DFT results

CsKAsF6 (P3m1)
functional: SevenNet-0 (machine-learned potential)
lowest optical phonon at the zone centre (negative if imaginary): 40.67 cm⁻¹

TaNbAsP (Pc)
functional: PBEsol+DMFT
largest lasting moment of a d shell in the paramagnet: 0.000 μB
largest instantaneous moment of a d shell: 1.721 μB
mass enhancement of the quasiparticles: 1.045

AlCo2Ge2 (P-3m1, trigonal)
functional: DFT (LDA)
elastic constant C33: 379.5 GPa
elastic constant C44: 64.88 GPa
Poisson's ratio (Hill average): 0.300
longitudinal speed of sound in a polycrystal: 6.014 km/s
transverse speed of sound in a polycrystal: 3.214 km/s
elastic Debye temperature: 454.9 K

ordered Ga1.5Al1.5NAs2 (P3m1, trigonal)
functional: DFT-HSE06
formation energy: -0.29 eV per atom

VTlCs2Se4 (I-42m, tetragonal), under 1 GPa pressure
functional: mBEEF
theoretical smallest direct gap: 1.935 eV

BiScSb2Te6 (R3m, rhombohedral)
functional: rVV10
formation energy: -0.40 eV per atom

cooperite (PtS)
functional: M11
theoretical smallest direct gap: 6.724 eV
measured: band gap 0.64 eV (thermal gap)

V2LuYO8 (I-4, tetragonal)
functional: PET-OMat-S (machine-learned potential)
elastic constant C44: 52.59 GPa
Poisson's ratio (Hill average): 0.326
longitudinal speed of sound in a polycrystal: 6.185 km/s
transverse speed of sound in a polycrystal: 3.144 km/s
elastic Debye temperature: 459.9 K

Sc6TeS12 (R-3, rhombohedral)
functional: DFT-PBEsol
theoretical band gap: 0.00 eV

Al4GaN3O3 (Pmm2)
functional: DFT-r2SCAN
electron effective mass: 0.35 electron masses

Fe6BSiGe (P-6, hexagonal)
functional: DFT-r2SCAN
volume: 11.0 Å³ per atom

LaAgGa2 (R-3m)
functional: HSE12s
volume: 22.9 Å³ per atom